First-principles data

| Crystal | Space group | Case | Method | Remark | Direct multiphonon capture cross-section at 300 K (hole capture at charge -2) [cm²] |
|---|---|---|---|---|---|
| monoclinic HfO2 | P2_1/c | vacancy–hydrogen complex (Vac_Hf–H_i), overall spin moment 0 μB when the defect charge is -1, 1 μB when it is -2, metastable arrangement when it is -2 | HISS + one-dimensional multiphonon theory with HSE06 coupling | a lower electronic state was found; one charge is never the lowest (negative U); one vibration describes it poorly; the host also self-traps holes; other routes probably dominate; such values missed their lab check badly, and real capture can be far faster | 7.5e-23 |